Calculated properties

With hybrid DFT (HSE06), we obtain for the (1-10) surface of Cu2ZnSnSe3S (space group P1) (ending in CuSnSeS over ZnSe, from the bulk band edges) an ionization energy of 5.47 eV.
With DFT (r2SCAN), we obtain for CaFeOSe(110) surface (space group Cmc2<sub>1</sub>) (CaSe termination above CaSe, from the bulk band edges) an ionization energy of 3.82 eV.
With hybrid DFT (HSE06), we obtain for the (20-1) surface plane of α-MnC2O4·2H2O (2 H termination above O, from the bulk band edges) an ionization energy of 5.82 eV.
With r2SCAN+rVV10, we obtain for cesium copper tribromide(001) surface (space group C222<sub>1</sub>) (a half layer of CsBr termination above Br, from the bulk band edges) an ionization energy of 6.19 eV.
With hybrid DFT (HSE06), we obtain for a (010)-oriented surface of matsubaraite (Sr<sub>4</sub>Ti<sub>5</sub>Si<sub>4</sub>O<sub>22</sub>) (space group C2/m) (a half layer of Ti<sub>2</sub>O<sub>12</sub> termination above Sr<sub>4</sub>Ti<sub>3</sub>Si<sub>4</sub>O<sub>10</sub>, from the bulk band edges) an ionization energy of 8.08 eV.
With r2SCAN+rVV10, we obtain for the (110) surface of AgHg2AlTe4 (space group I-42m) (ending in AgAlTe2 over Te, from the bulk band edges) an ionization energy of 5.24 eV.
Calculations on ordered Mg<sub>0.25</sub>Zn<sub>0.75</sub>F<sub>2</sub>(010) surface (space group Cm) (MgZn<sub>3</sub>F<sub>8</sub> termination above MgZn<sub>3</sub>F<sub>8</sub>, from the bulk band edges) with hybrid DFT (HSE06) yield an ionization energy of 9.34 eV.
With hybrid DFT (HSE06), we obtain for the (001) surface of Sr2MgTeO6 (space group C2/m) (ending in half a plane of Mg over O, from the bulk band edges) an ionization energy of 5.34 eV.
Calculations on sulvanite-type copper vanadium telluride(111) surface (space group P-43m) (V termination above 4 Te, from the bulk band edges) with r2SCAN+rVV10 yield an ionization energy of 4.41 eV.
With hybrid DFT (HSE06), we obtain for the (010) surface of Ru2Ge3 (space group Pbcn) (ending in Ru over RuGe2, from the bulk band edges) an ionization energy of 4.65 eV.
Calculations on lanthanum oxyiodide(001) surface (space group P4/nmm) (I termination above La, from the bulk band edges) with hybrid DFT (HSE06) yield an ionization energy of 7.14 eV.
Calculations on cubic double perovskite strontium magnesium tungstate(111) surface (a half layer of Mg termination above SrO<sub>3</sub>, from the bulk band edges) with DFT (r2SCAN) yield an ionization energy of 4.31 eV.
Calculations on CrPSe<sub>3</sub>S(11-1) surface (space group C2/m) (Se termination above Se, P and Cr, from the bulk band edges) with hybrid DFT (HSE06) yield an ionization energy of 6.25 eV.
With DFT (r2SCAN), we obtain for BaNdInO<sub>4</sub>(001) surface (space group P2<sub>1</sub>/c) (O termination above In, from the bulk band edges) (remark: 4f levels left out) an ionization energy of 5.39 eV.
Calculations on the (100) surface of SmBO3 (space group P-1) (ending in O over O and Sm, from the bulk band edges) with DFT (r2SCAN) (remark: 4f levels left out) yield an ionization energy of 6.27 eV.
Calculations on Nd<sub>2</sub>TeS<sub>2</sub>(0001) surface (space group P-3m1) (S termination above Nd, from the bulk band edges) with hybrid DFT (HSE06) (remark: 4f levels left out) yield an ionization energy of 6.16 eV.